With LC-ωPBE-D3(BJ)/SMD//B3LYP-D4 with no outer waters, we obtain for complex formation in water (C6H6O2 + [Ge(C6H4O2)(OH)4]²⁻ → [Ge(C6H4O2)2(OH)2]²⁻ + 2 H2O) (ligand, in any protonation state: catecholate) (remark: not checked against measurements, and ωB97M-V/SMD's mean absolute error on binding constants is 9.3 log units) a decimal logarithm of the equilibrium constant K at 25 °C of 11.5. With r²SCAN-D4/SMD//B3LYP-D4 with 12 explicit outer waters, we obtain for the aqueous equilibrium [VO(OH)3] + C4H6O6 ⇌ [VO(C4H4O6)(OH)(H2O)2] (ligand, in any protonation state: L-tartrate) (remark: not checked against measurements, and ωB97M-V/SMD's mean absolute error on binding constants is 2.5 log units) a decimal logarithm of the equilibrium constant K at 25 °C of 2.3. With r²SCAN-D4/SMD//B3LYP-D4 with 12 explicit outer waters, we obtain for the aqueous equilibrium [VO(H3SiO4)(OH)(H2O)3]⁺ + H4SiO4 ⇌ [VO(H3SiO4)2(H2O)3]⁺ + H2O (ligand, in any protonation state: silicate) (remark: not checked against measurements, and ωB97M-V/SMD's mean absolute error on binding constants is 2.5 log units) a decimal logarithm of the equilibrium constant K at 25 °C of 0.1. With ωB97M-V/SMD//B3LYP-D4 with 12 explicit outer waters, we obtain for the complexation of aqueous [TeO(OH)2(H2O)2] by C2H5NO2 to form [TeO(C2H5NO2)(OH)2(H2O)] with loss of H2O (ligand, in any protonation state: glycinate) (remark: not checked against measurements, and ωB97M-V/SMD's mean absolute error on binding constants is 2.5 log units) a decimal logarithm of the equilibrium constant K at 25 °C of -1.8 and a ΔrG⦵(25 °C) of 10.3 kJ/mol. Calculations on the aqueous equilibrium [Ge(OH)6]²⁻ + C3H6O3 ⇌ [Ge(C3H4O3)(OH)4]²⁻ + 2 H2O (ligand, in any protonation state: L-lactate) with ωB97M-V/SMD//B3LYP-D4 with 12 explicit outer waters plus a DLPNO-CCSD(T) correction found without them (remark: not checked against measurements, and ωB97M-V/SMD's mean absolute error on binding constants is 2.5 log units) yield a decimal logarithm of the equilibrium constant K at 25 °C of 12.8. Calculations on the reaction [Ge(OH)4] + C6H5NO2 ⇌ [Ge(C6H4NO2)(OH)3(H2O)] in aqueous solution (ligand, in any protonation state: picolinate) with r²SCAN-D4/SMD//B3LYP-D4 with no outer waters (remark: not checked against measurements, and ωB97M-V/SMD's mean absolute error on binding constants is 9.3 log units) yield a decimal logarithm of the equilibrium constant K at 25 °C of -1.1. With r²SCAN-D4/SMD//B3LYP-D4 with no outer waters, we obtain for Ru(OH)4(H2O)2 + C3H4O4 = RuO(C3H2O4)(H2O)3 + 2 H2O (aqueous) (ligand, in any protonation state: malonate) (remark: not checked against measurements, and ωB97M-V/SMD's mean absolute error on binding constants is 9.3 log units) a decimal logarithm of the equilibrium constant K at 25 °C of 9.3. Calculations on the aqueous equilibrium [Sb(H3SiO4)(OH)2] + H4SiO4 ⇌ [Sb(H3SiO4)2(OH)(H2O)] (ligand, in any protonation state: silicate) with DLPNO-CCSD(T)/CBS//B3LYP-D4 plus ωB97M-V/SMD solvation with no outer waters (remark: not checked against measurements, and ωB97M-V/SMD's mean absolute error on binding constants is 9.3 log units) yield a decimal logarithm of the equilibrium constant K at 25 °C of -2.0.